HSE06 gives Pt2AgAu (space group P2/m) (+2% biaxial strain in the (001) plane, other dimensions held) a lowest q = 0 optical phonon frequency ν_opt (minus sign if imaginary) of 63.88 cm-1. PET-OMAD-S (machine-learned potential) predicts that ZrNb3CN3 (space group Amm2) has a lowest q = 0 optical phonon frequency ν_opt (minus sign if imaginary) of 71.92 cm-1. r²SCAN predicts that F₃RbTa (space group Pm3̄m) has a lowest q = 0 optical phonon frequency ν_opt (minus sign if imaginary) of 75.79 cm-1. HSE06 gives AgNb₅ (space group Cmmm) (uniaxial strain ∥ [100]: +3%) a lowest q = 0 optical phonon frequency ν_opt (minus sign if imaginary) of 88.99 cm-1. Stillinger-Weber (force field) gives wurtzite zinc sulfide (strained +4.5% in shear between [11̄00] and [0001]) a lowest q = 0 optical phonon frequency ν_opt (minus sign if imaginary) of 91.03 cm-1. r²SCAN gives BiHf₂KO₆ (space group P4mm) a lowest q = 0 optical phonon frequency ν_opt (minus sign if imaginary) of -48.57 cm-1. PET-MAD-S 1.6 (machine-learned potential) gives CaCd₂Cs₂S₄ (space group C2/m) a lowest q = 0 optical phonon frequency ν_opt (minus sign if imaginary) of 40.03 cm-1. PBEsol gives BaClLuO₂ (space group P4mm) a lowest q = 0 optical phonon frequency ν_opt (minus sign if imaginary) of 106.9 cm-1, a relative permittivity ε_r (electronic contribution, averaged over directions) of 3.540, a mean κ_lat (T = 300 K) of 8.015 W/m·K, a lattice thermal conductivity perpendicular to the c axis at room temperature of 10.51 W/m·K, a lattice thermal conductivity κ_L along c at room temperature of 3.021 W/m·K and a mean κ_lat of the monoisotopic crystal at room temperature of 8.040 W/m·K. PET-OMat-S (machine-learned potential) predicts that Al₃IrNi₂Y₃ (space group P6̄2m) has a lowest q = 0 optical phonon frequency ν_opt (minus sign if imaginary) of 92.45 cm-1. HSE06 gives CaCuPtSi₂ (space group I4̄m2) a lowest q = 0 optical phonon frequency ν_opt (minus sign if imaginary) of 93.38 cm-1. rVV10 predicts that ordered In₀.₂₅Ga₀.₇₅Se₀.₈₇₅S₀.₁₂₅ (space group P3m1) has a lowest q = 0 optical phonon frequency ν_opt (minus sign if imaginary) of 11.55 cm-1. PET-OMat-S (machine-learned potential) gives C₄Mo₂TaW (space group Pmm2) a lowest q = 0 optical phonon frequency ν_opt (minus sign if imaginary) of 161.3 cm-1.